Simulation summary

bare α-quartz SiO2(0001), closed by siloxane bridges, C atom (bonded to 3 H and Al; one of 2 alike) of intact adsorbed AlMe2Cl, coverage 0.70 per nm² by r2SCAN ΔSCF on r2SCAN+rVV10 geometries (remark: not checked against measurements) -> core-level C 1s binding-energy shift (relative to C bonded to 3 H and Al in gaseous AlMe2Cl) -1.43 eV, initial-state part of the C 1s shift (relative to C bonded to 3 H and Al in gaseous AlMe2Cl) -0.68 eV, final-state (screening) part of the C 1s shift (relative to C bonded to 3 H and Al in gaseous AlMe2Cl) -0.75 eV